DFT results

* the reaction Si3H8* + F* → SiH3SiH2SiH2* + HF* on Si-terminated PtSi(011) (axes b < a < c) precovered with 5.1 F per nm², 1.58 nm² cell: optB88-vdW//rev-vdW-DF2 (remark: not checked against measurements; it may split as it lands; the surface itself rearranges) reaction energy for separately adsorbed reactants and products 0.73 eV
* hydroxylated monoclinic HfO2(001), with 7.6 bridging OH per nm², reaction O-H* + (O)2GaMe* → (O)3Ga* + CH4 (later ligand exchange; following O-H* + GaMe3 → O-GaMe2* + CH4 and then O-H* + O-GaMe2* → (O)2GaMe* + CH4; the grafted Ga is bonded to three O of the surface), 1.06 nm² cell: r2SCAN+rVV10 (remark: not checked against measurements; may be largely strain) E(separated products) − E(initial state) 1.75 eV, energy of reaction to the adsorbed products, without desorption 1.53 eV, desorption energy of the gaseous byproduct 0.23 eV
* elementary step C2H4* → CH2CH* + H* on D0₂₃-type ZrAl3(110) with Al termination: r2SCAN+rVV10//rev-vdW-DF2 (remark: not checked against measurements) reaction energy for separately adsorbed reactants and products 0.21 eV
* the reaction SiBr3N(CH3)2* → N(CH3)2* + SiBr3* on Si-terminated Mo5Si3(110): r2SCAN+rVV10//rev-vdW-DF2 (remark: not checked against measurements) reaction energy for separately adsorbed reactants and products -1.23 eV
* reaction Rh(acac)(CO)2* → Rh(CH3C(O)CHC(CH2)O)(CO)2* + H* on Rh(100), acac: acetylacetonate: RPBE//rev-vdW-DF2 (remark: this method puts whole depositions too far uphill) reaction energy for separately adsorbed reactants and products 0.04 eV
* Si0.5Ge0.5(100)-(2×1), with one H on each dimer atom, etch step (*Si)2GeH2 → the surface without it + GeH2(g) (GeH2 leaving; once the site has reacted with 1 H2), at the Ge that starts bonded to H at 1.53, H at 1.54, Si at 2.39 and Si at 2.40 Å, whose 2.40 Å bond breaks, whose 2.39 Å bond breaks, 1.22 nm² cell: rev-vdW-DF2//r2SCAN+rVV10 (remark: r2SCAN+rVV10 missed its lab check on desorption; one random arrangement of the alloy) net energy change of the reaction ending in isolated products 3.85 eV
* HI* → H* + I* on CH2CHCH2-precovered Mo(110) (2.7 CH2CHCH2/nm²), A = 1.12 nm²: RPBE//rev-vdW-DF2 (remark: not checked against measurements) reaction energy for separately adsorbed reactants and products -2.42 eV
* step in which adsorbed Al(C2H5)2 and adsorbed RuCl4 react to give adsorbed Al(C2H5)2Cl and adsorbed RuCl3 on Al/Ru-terminated RuAl(110): RPBE//rev-vdW-DF2 (remark: this method puts whole depositions too far uphill) reaction energy for separately adsorbed reactants and products 0.49 eV
* reaction Ti(CH3C(CH3)O)* → Ti* + CH3C(CH3)O* on Si/Ti-terminated C54-TiSi2(131) (axes a < b < c): optB88-vdW//rev-vdW-DF2 (remark: this method puts whole depositions too far uphill) reaction energy for separately adsorbed reactants and products 0.67 eV
* reaction Hf(N(CH3)2)3(NH2)(Cp)* → Hf(HN(CH3)2)(N(CH3)2)2Cp(NH)* on Hf/N-terminated HfN(100): RPBE//rev-vdW-DF2 (remark: this method puts whole depositions too far uphill) reaction energy for separately adsorbed reactants and products -0.45 eV
* otherwise clean Ge(001)-2×1, reaction Si2H5* → SiH2* + SiH3* (decomposition of an adsorbed fragment; the group's SiH3 moves to a surface Ge atom that is bonded to its site, and its Si atom bonds to a surface Ge atom that is bonded to its site) at neighbouring atoms of two dimers in one row (Ge-Si2H5 and Ge-H), 2.56 nm² cell: RPBE//r2SCAN+rVV10 (remark: not checked against measurements; a state with two lone dangling bonds may have a lower, spin-polarized form) E_rxn 0.25 eV
* dissociation of adsorbed CH2CHCCH into adsorbed CHCHCCH and H on Mo/Si-terminated tetragonal MoSi2(110): RPBE//rev-vdW-DF2 (remark: not checked against measurements) reaction energy for separately adsorbed reactants and products 0.28 eV
* a-La2Si2O7, reaction La-O + H2 → La-H + H-O of one molecule with one La-O bond, at one 2.36 Å bond selected for low transition-state and product energies, attacked La coordinated by 7 O, leaving O by 3 La, La–O–La angles of 109° and 110° to the breaking bond: PBE0-D3(BJ) on r2SCAN+rVV10 geometries (remark: the same calculation in r2SCAN+rVV10 missed its lab check on reaction energies; a learned potential made the glass; other bonds change too; the search is unsure in glasses with a metal; the attacked bond doesn't fully break) E(product) − E(empty glass) − E(free molecule) -0.31 eV
* a-Si2N2O (1.7 NH2 nm⁻², 3.4 OH nm⁻², 3.4 NH nm⁻²), etch step (*NH)2(*O)SiF + HCl(g) → (*NH)2SiClF + *OH (HCl breaking the Si-O back bond), Si–F = 1.59 Å, Si–O = 1.64 Å and Si–N = 1.69/1.71 Å at the reacting Si before scission of its 1.64 Å bond, 1.18 nm² supercell: RPBE//r2SCAN+rVV10 (remark: not checked against measurements; its edge-sharing tetrahedra may be unusually reactive; one patch of a glass that a learned potential made; one site of one small amorphous model; the surface is metastable, as it has a lower form) relative energy of the product (separated reactants = 0) 0.20 eV
* NiO (100) surface, no adsorbates, etch step *OH + *OH → *O + H2O(g) (H2O forming from OH and a neighbouring OH; once the site has reacted with 2 HF), cell area 1.38 nm²: r2SCAN+rVV10 (remark: not checked against measurements; no Hubbard U; the initial surface may have a lower form; the reference surface relaxed to a lower form) ΔEr for forming the separated products 1.25 eV
* the reaction SiCl3N(CH3)2* → SiCl2N(CH3)2* + Cl* on Ni/Si-terminated NiSi(010) (axes b < a < c): rev-vdW-DF2 (remark: not checked against measurements) reaction energy for separately adsorbed reactants and products -1.43 eV
* the reaction OCFO* → CFO* + O* on Ir(100): optB88-vdW//rev-vdW-DF2 (remark: not checked against measurements) reaction energy for separately adsorbed reactants and products 0.04 eV
* surface step SiH3CH3(ads) → CH3(ads) + SiH3(ads) on Co/Si-terminated CoSi(100) with a preadsorbed acac coverage of 2.6 nm⁻², 1.56 nm² cell, acac: acetylacetonate: rev-vdW-DF2 (remark: not checked against measurements) reaction energy for separately adsorbed reactants and products 0.62 eV
* dissociation of adsorbed cyclo[CCCHCHCH] into cyclo[CCCCHCH]* and H* on Si/Ti-terminated Ti5Si3(0001): rev-vdW-DF2 (remark: not checked against measurements; the program warned about an electronic state) reaction energy for separately adsorbed reactants and products -0.99 eV
* decomposition CH2CH* → CH2* + CH* on θ-CuAl2(101) with Al/Cu termination: rev-vdW-DF2 (remark: not checked against measurements) reaction energy for separately adsorbed reactants and products 0.68 eV
* Si(111) with one Br on each top Si atom, etch step (*Si)3SiBr + Br(g) → (*Si)2SiBr2 + *Si• (Br• breaking the Si-Si back bond), cell area 1.15 nm²: rev-vdW-DF2//r2SCAN+rVV10 (remark: not checked against measurements; the product isn't quite the equation's; without the halogen atom's spin-orbit coupling) energy change of reaction from isolated reactants to product, best site found 1.33 eV
* hydroxylated α-Al2O3 (0001) with a bridging OH density of 15.3 nm⁻², reaction O-H* + (O)2SiH(NMe2)* → (O)3SiH* + HNMe2 (later ligand exchange; following O-H* + SiH(NMe2)3 → O-SiH(NMe2)2* + HNMe2 and then O-H* + O-SiH(NMe2)2* → (O)2SiH(NMe2)* + HNMe2; the grafted Si is bonded to two O of the surface), simulation cell of area 1.37 nm²: rev-vdW-DF2//r2SCAN+rVV10 (remark: not checked against measurements; the by-product is still bonded) energy of reaction to the adsorbed products, without desorption -0.10 eV, desorption energy of the gaseous byproduct 0.54 eV
* amorphous Si3N4 with 4.3 F and 4.3 NH per nm², etch step (*N)2(*NH)SiF + COF2(g) → (*N)2SiF2 + *NH(COF) (COF2 breaking the Si-N back bond (to *NH)), at the Si that starts bonded to F at 1.59, N at 1.69, N at 1.80 and N at 1.84 Å, whose 1.69 Å bond breaks, 1.16 nm² cell: HSE06-D3(BJ)//r2SCAN+rVV10 (remark: not checked against measurements; its edge-sharing tetrahedra may be unusually reactive; one patch of a glass that a learned potential made; one site of one small amorphous model; other bonds change too; the path runs on past a lower adduct; the surface is metastable, as it has a lower form) relative energy of the product (separated reactants = 0) 0.86 eV
* amorphous ZrSiO4, reaction Si-O + H2 → Si-H + H-O of one molecule with one Si-O bond, at one 1.67 Å bond picked as typical, with the attacked Si bonded to 4 O, and the leaving O to 1 Si and 2 Zr at angles of 126° and 129° to the bond: r2SCAN on r2SCAN+rVV10 geometries (remark: the same calculation in r2SCAN+rVV10 missed its lab check on reaction energies; a learned potential made the glass; the search is unsure in glasses with a metal) E(product) − E(empty glass) − E(free molecule) 2.10 eV